Computed values

Li6NCl3 (space group I4/m, #87) was studied in the Bethe-Salpeter equation (on r2SCAN's bands), where its Bethe-Salpeter binding energy Eb of the first singlet exciton equals 0.674 eV, its E(first bright exciton) − E(S1) equals 0.000 meV, its total oscillator strength of the first bright excitonic transition equals 0.58 per nm³ and its singlet–triplet exchange splitting of the lowest exciton equals 125.7 meV.

Si(OH)F3 (space group P-1, #2) (gap: G0W0) was studied in the Bethe-Salpeter equation (on r2SCAN's bands), where its Bethe-Salpeter binding energy Eb of the first singlet exciton equals 1.415 eV, its E(first bright exciton) − E(S1) equals 397 meV, its E(first non-dark singlet) − E(S1) equals 397 meV, its total oscillator strength of the first bright excitonic transition equals 0.95 per nm³, its first bright exciton's oscillator strength in its most strongly absorbed polarisation equals 2.8 per nm³ and its singlet–triplet exchange splitting of the lowest exciton equals 343.3 meV.

Within the Bethe-Salpeter equation (on r2SCAN's bands), Cs2Cr2O7 (space group C2/m, #12) is found to have a Bethe-Salpeter binding energy Eb of the first singlet exciton of 2.632 eV, an E(first bright exciton) − E(S1) of 675 meV, a total oscillator strength of the first bright excitonic transition of 0.30 per nm³ and a singlet–triplet exchange splitting of the lowest exciton of 413.3 meV.

Within the Bethe-Salpeter equation (on r2SCAN's bands), PbUO2F6 (space group R-3) is found to have a Bethe-Salpeter binding energy Eb of the first singlet exciton of 2.994 eV, an E(first bright exciton) − E(S1) of 2013 meV, a total oscillator strength of the first bright excitonic transition of 0.89 per nm³ and a singlet–triplet exchange splitting of the lowest exciton of 563.6 meV.

Within the Bethe-Salpeter equation (on r2SCAN's bands), Sn(NH3)2Br2 (space group Imm2) is found to have a Bethe-Salpeter binding energy Eb of the first singlet exciton of 0.689 eV, an E(first bright exciton) − E(S1) of 0.000 meV, a total oscillator strength of the first bright excitonic transition of 4.37 per nm³, a first bright exciton's oscillator strength in its most strongly absorbed polarisation of 13.1 per nm³ and a singlet–triplet exchange splitting of the lowest exciton of 360.9 meV.

SrPb2Cl6 (space group P-62m, #189) was studied in the Bethe-Salpeter equation (on r2SCAN's bands), where its Bethe-Salpeter binding energy Eb of the first singlet exciton equals 0.315 eV, its E(first bright exciton) − E(S1) equals 16 meV, its total oscillator strength of the first bright excitonic transition equals 1.90 per nm³, its first bright exciton's oscillator strength in its most strongly absorbed polarisation equals 5.7 per nm³ and its singlet–triplet exchange splitting of the lowest exciton equals 137.9 meV.

Within the Bethe-Salpeter equation (on r2SCAN's bands), Ba2WO3F4 (space group Cc, #9) (gap: G0W0) is found to have a Bethe-Salpeter binding energy Eb of the first singlet exciton of 1.966 eV, an E(first bright exciton) − E(S1) of 756 meV, an E(first non-dark singlet) − E(S1) of 110 meV, a total oscillator strength of the first bright excitonic transition of 0.27 per nm³, a first bright exciton's oscillator strength in its most strongly absorbed polarisation of 0.8 per nm³ and a singlet–triplet exchange splitting of the lowest exciton of 351.1 meV.

Within the Bethe-Salpeter equation (on r2SCAN's bands), Li2(NH2)Br (space group Cmm2, #35) is found to have a Bethe-Salpeter binding energy Eb of the first singlet exciton of 0.885 eV, an E(first bright exciton) − E(S1) of 0.000 meV, a total oscillator strength of the first bright excitonic transition of 2.25 per nm³, a first bright exciton's oscillator strength in its most strongly absorbed polarisation of 6.7 per nm³ and a singlet–triplet exchange splitting of the lowest exciton of 254.3 meV.

KPO2F2 (space group Pnma, #62) (gap: G0W0) was studied in the Bethe-Salpeter equation (on r2SCAN's bands), where its Bethe-Salpeter binding energy Eb of the first singlet exciton equals 2.007 eV, its E(first bright exciton) − E(S1) equals 47 meV, its E(first non-dark singlet) − E(S1) equals 47 meV, its total oscillator strength of the first bright excitonic transition equals 0.28 per nm³, its first bright exciton's oscillator strength in its most strongly absorbed polarisation equals 0.8 per nm³ and its singlet–triplet exchange splitting of the lowest exciton equals 347.2 meV.

In2ZrCl6 (space group Fm-3m, #225) was studied in the Bethe-Salpeter equation (on r2SCAN's bands), where its Bethe-Salpeter binding energy Eb of the first singlet exciton equals 0.691 eV, its E(first bright exciton) − E(S1) equals 208 meV, its total oscillator strength of the first bright excitonic transition equals 0.68 per nm³ and its singlet–triplet exchange splitting of the lowest exciton equals 58.8 meV.

BiScWO6 (space group P3, #143) was studied in the Bethe-Salpeter equation (on r2SCAN's bands), where its Bethe-Salpeter binding energy Eb of the first singlet exciton equals 0.320 eV, its E(first bright exciton) − E(S1) equals 0.000 meV, its total oscillator strength of the first bright excitonic transition equals 0.65 per nm³, its first bright exciton's oscillator strength in its most strongly absorbed polarisation equals 1.0 per nm³ and its singlet–triplet exchange splitting of the lowest exciton equals 78.7 meV.

Within the Bethe-Salpeter equation (on r2SCAN's bands), C6H4O4N4 (space group P-1) is found to have a Bethe-Salpeter binding energy Eb of the first singlet exciton of 0.900 eV and a lowest-exciton singlet-triplet energy gap ΔEST of 1386.0 meV.